Calculated properties

1. NaRhO3 (Pnma): DFT (r2SCAN) density 5.46 g/cm³, energy above competing phases 98 meV/atom, cohesive energy 4.04 eV/atom, states at Fermi level 0.45 per eV per atom